First-principles data

largely disordered Tl3Mo on amorphous ZrO2 with 7 O/nm² between them
functional: r2SCAN meta-GGA
remark: a learned potential made the glass; this method failed its lab check
metal gate effective work function: 4.715 eV

largely disordered Ca₃Hf on a ZrO₂ substrate, with 2 O/nm² at the interface
functional: r2SCAN meta-GGA
remark: a learned potential made the glass; this method failed its lab check
metal gate effective work function: 3.541 eV

BiZn on a HfO₂ substrate
functional: r2SCAN meta-GGA
remark: a learned potential made the glass; this method failed a lab check: effective work function on HfO₂
metal gate effective work function: 4.047 eV

crystalline MoTi on a HfO₂ substrate, with 2 O/nm² at the interface
functional: r2SCAN meta-GGA
remark: a learned potential made the glass; this method failed its lab check
metal gate effective work function: 3.795 eV

crystalline Nb₃Au on a HfO₂ substrate, with 4.5 O/nm² at the interface
functional: r2SCAN meta-GGA
remark: a learned potential made the glass; this method failed its lab check
metal gate effective work function: 4.020 eV

Zr₃Nb on a SiO₂ substrate
functional: r2SCAN meta-GGA
remark: a learned potential made the glass
metal gate effective work function: 3.613 eV
metal work function after separation from the dielectric: 3.349 eV
ideal work of separation with unrelaxed surfaces: 3.108 J/m^2

largely disordered Cd₃Hf on a ZrO₂ substrate, with 4.5 O/nm² at the interface
functional: r2SCAN meta-GGA
remark: a learned potential made the glass; this method failed its lab check
metal gate effective work function: 3.818 eV

largely disordered SrW on amorphous HfO2 with 2 O/nm² between them
functional: r2SCAN meta-GGA
remark: a learned potential made the glass; this method failed its lab check
metal gate effective work function: 3.301 eV

Rh on a HfO₂ substrate
functional: r2SCAN meta-GGA
remark: a learned potential made the glass; this method failed a lab check: effective work function on HfO₂
metal gate effective work function: 4.675 eV

crystalline Ti₃HfN₄ on a ZrO₂ substrate, with 2 O/nm² at the interface
functional: r2SCAN meta-GGA
remark: a learned potential made the glass; this method failed its lab check
metal gate effective work function: 4.046 eV

crystalline Ta₃MoN₄ on a ZrO₂ substrate, with 7 O/nm² at the interface
functional: r2SCAN meta-GGA
remark: a learned potential made the glass; this method failed its lab check
metal gate effective work function: 4.798 eV

PdTi on a SiO₂ substrate
functional: r2SCAN meta-GGA
remark: a learned potential made the glass
metal gate effective work function: 4.214 eV
metal work function after separation from the dielectric: 3.857 eV